{"formula": "hcp Ru Σ7 (0001) twist grain boundary containing Mo", "case": "replacing Ru at the most compressed boundary site, coverage of one solute atom per 1.33 nm²", "xc": "r2SCAN", "remark": "this method missed its lab check", "segregation energy relative to a substitutional site in bulk Ru (negative = favorable segregation) [eV]": -0.05}